{"compound": "amorphous SiO2 with 4.1 OH/nm²", "system": "reaction O-H* + SiMe3(NMe2) → O-SiMe3* + HNMe2 (first ligand exchange), 1.45 nm² cell", "method": "HSE06-D3(BJ)//r2SCAN+rVV10", "remark": "r2SCAN+rVV10 missed its lab check on barriers; a barrierless path may exist; a higher saddle may lie on the way; one patch of a glass that a learned potential made; the saddle covers only a later part of the step; the saddle covers only part of the step", "reverse barrier (from the adsorbed products) [eV]": 0.92}